compound & symmetry & system & method & remark & isotropic component of the aluminum-27 hyperfine interaction [MHz] & ²⁷Al dipolar hyperfine coupling b (A$_∥$ = a$_{iso}$ + 2b) [MHz] \\
\hline
wurtzite AlN & P63mc & Y on Al's site next to interstitial H, charge 0, spin 1/2, about Cs symmetry, nucleus: Al with 4 N at 1.85 to 1.93 Å and 1 H at 2.00 Å, 2.0 Å from the atom with the most spin, mean of 2 alike & HSE06 & this charge is never the stable one; the isotropic part lacks core polarization & -10.0 & 0.84 \\